Simulation summary

Calculations on AgP3 (I-42d, tetragonal) (spin-unpolarized) with r2SCAN+rVV10 yield a mean atomic volume of 19.3 A^3/atom.
Calculations on CrGa4Ge (C2) with DFT (r2SCAN) yield a mean atomic volume of 18.5 A^3/atom.
Calculations on Zr3P4S10 (C2/m, monoclinic) (spin-unpolarized) with r2SCAN+rVV10 yield an E_form of -0.91 eV per atom.
With r2SCAN+U, we obtain for MoMnO4 (Cc, monoclinic) a density ρ of 4.94 g/cc. In the lab, MoMnO4 (C2/m) shows a density of 4.05 g/cm³.
Calculations on Ti2Fe3Li5O10 (P1, triclinic) with r2SCAN+U yield a density ρ of 4.12 g/cc and an energy relative to competing phases of 23 meV/atom.
Calculations on the (221) surface of GeI2 (Fd-3m) with DFT (r2SCAN) yield a γ_surf of 0.11 J m-2.
With DFT (r2SCAN), we obtain for Al5Ru2Fe4Nb (P2/m, monoclinic) a shear modulus G of 95 GPa and an elastic modulus (E) of 236 GPa.
With DFT (r2SCAN), we obtain for SnPdCa (Pnma, orthorhombic) a calculated band gap of 0.00 eV.
With r2SCAN+rVV10, we obtain for TeSO (P2_1, monoclinic) a mean atomic volume of 23.4 A^3/atom.
With DFT (r2SCAN), we obtain for AlScCu2O4 (P3, trigonal) a mean atomic volume of 11.3 A^3/atom.
With r2SCAN+rVV10, we obtain for AlCd2AgTe4 (I-42m, tetragonal) a density ρ of 5.58 g/cc, an energy relative to competing phases of 1 meV/atom and an E_coh per atom of 2.91 eV per atom.
With DFT (r2SCAN), we obtain for Ba2(C2O4)(O2) (C2/m) a density ρ of 4.01 g/cc, an energy relative to competing phases of 540 meV/atom and an E_coh per atom of 5.55 eV per atom. In experiments on Ba2(C2O4)(O2) (Pnma), the density is 4.3 g/cm³ (288 K).
With DFT (r2SCAN), we obtain for Be2FeMn3B4 (Amm2, orthorhombic) an E_form of -0.36 eV per atom.
With r2SCAN+rVV10, we obtain for FeLa2S4 (Pbam, orthorhombic) a total magnetic moment per atom of 0.00 μ_B/atom.
With r2SCAN+DMFT at 600 K with a fixed double counting, paramagnetic, we obtain for AuFe3 (Pm-3n, cubic) (double counting: fixed, bands: r2scan, kelvin: 600) a band gap of the paramagnetic state from DMFT of 0.0 eV, a max. long-lived local moment mz (DMFT, PM phase) of 2.29 μ_B and a max. local √⟨m_z²⟩ (DMFT) of 2.61 μ_B.
With DFT (r2SCAN), we obtain for GaMn(011) (Pmma, orthorhombic) a vacuum work function of 4.45 eV.